Computed values

ordered Sc0.75In0.25N (Cmmm), C atom occupying a N lattice site (site 3 of 4), substitution level 1/16 / r2SCAN / lattice constant a 6.431 Å / lattice constant b 12.88 Å / lattice constant c 4.560 Å / mean distance from the doped site to its 6 nearest neighbours 2.287 Å / change in volume per atom 0.765 %
lanthanum copper phosphide (La2Cu2P3) (P-1), neutral Cu vacancy (5-fold site), 28-atom supercell, referenced to the pure elements / r²SCAN+SOC (remark: doubtful: it includes the strain energy of another functional's geometry) / defect formation energy 1.23 eV
Co4Pt3Ni intermetallic (Immm) / HISS / density of states within about 0.2 eV of the Fermi level 0.270 states/eV per atom / spin polarisation near the Fermi level -36.61 % / largest spin moment on one atom 2.423 μB
Y2Cu7Al (P-4m2), Ag substituting for Cu (site 2 of 5), 1 in 28 / r²SCAN+rVV10 / density of states within about 0.4 eV of the Fermi level 0.493 states/eV per atom